Simulation summary

crystal  symmetry  system  method  remark  isotropic ⁷³Ge hyperfine constant [MHz]  b(⁷³Ge) (hyperfine tensor with A∥ = a + 2b) [MHz]
diamond-cubic germanium  Fd-3m, no. 227  As-vacancy complex (V(Ge)–As(Ge)), at the measured lattice, charge -2, spin 1/2, about Cs symmetry, nucleus: Ge with 4 Ge at 2.46 to 2.53 Å, 2.53 Å from the atom with the most spin, mean of 2 alike  HSE06  probably depends on the cell's size; sensitive to the k-mesh; the isotropic part lacks core polarization  -26.5  -3.48
zinc-blende SiGe  F-43m  interstitial Mn, an ordered alloy, charge +2, spin 5/2, about Td symmetry, nucleus: Ge with 4 Si at 2.40 Å, 4.91 Å from the atom with the most spin, mean of 4 alike  HSE06  the isotropic part lacks core polarization  -0.88  -0.27